Simulation summary

According to GGA-PBEsol, antiperovskite Ba3SnO [Pm-3m] (under an applied pressure of 6 GPa) has a calculated VBM–CBM gap of 0.00 eV. According to HSE, TiNb4 [C2/m] (uniaxial strain ∥ [100]: +1.6%, transverse dimensions constant) has a calculated VBM–CBM gap of 0.00 eV. According to GW (G₀W₀@r2SCAN), C6H3Cl3 [C2/c] has a calculated VBM–CBM gap of 6.38 eV. At the HSEsol level, niobium tetratelluride [P4/mcc] (uniaxial strain ∥ [001]: +1.5%) shows a calculated VBM–CBM gap of 0.00 eV. In experiments on unstrained NbTe4 (P4/mcc), the band gap is 0 eV (metallic, no gap).